Simulation summary

an O vacancy near the a-SiO2/monolayer-MoS2 interface (7.3 Å from interface 2 in a-SiO2, coordinated by 2 Si) was studied in r2SCAN+rVV10 (remark: one site in one model; one charge is only metastable; the same calculation in HSE06 missed its lab check), where its ε(+1/0) − E_VBM (monolayer MoS2) equals -1.27 eV. Within TASK, Mo replacing Al near the interface of amorphous Al2O3 on a single MoS2 layer (5.0 Å from interface 1 in a-Al2O3, coordinated by 4 O) (remark: one site in one model; includes a wider rearrangement of the stack; not converged with the cell's size; the same calculation in HSE06 missed its lab check) is found to have an ε(+2/+1) − E_VBM (monolayer MoS2) of 1.11 eV.